Calculated properties

At the transition-state theory on optB88-vdW//r2SCAN+rVV10 (no better than guessing on published processes) level, the initial uptake of triethylaluminium after the inhibitor aniline (100 Pa; a layer with a one-molecule gap in each cell wherever it stays) on uncovered W(110) vs. NH2/NH-terminated amorphous Si3N4 (4.3 and 4.3 per nm² respectively) (precursor pressure of 10 Pa) (remark: r2SCAN+rVV10 missed its lab check on sticking probabilities; first steps on ideal surfaces, not a film's selectivity; one patch of a glass that a learned potential made; the slab has a lower form; this approach missed its lab check on selectivity; uptake on W(110) may be too high) shows a log10 of the uptake rate on W(110) over that on Si3N4 (150 °C) of 0.0, a log10 of the uptake rate on W(110) over that on Si3N4 (250 °C) of 0.1 and a log10 of the uptake rate on W(110) over that on Si3N4 (350 °C) of 0.6.